formula & system & theory & remark & free-surface segregation energy from a substitutional site in bulk Cu (negative if bound) (solute on the SiC fracture surface) [eV] \\
\hline
Ti at the coincidence boundary between Cu (111) and 3C-SiC ($\bar{1}$$\bar{1}$$\bar{1}$) terminated by C & area per solute 0.72 nm², supercell with 13:9 surface cells, rotation angle 13.9°, in-plane strains in SiC of -1.4% and -1.4% & r2SCAN & not checked against measurements; an idealized interface, with no sites tried inside the SiC; includes a transfer of charge that parted faces wouldn't have & -3.20 \\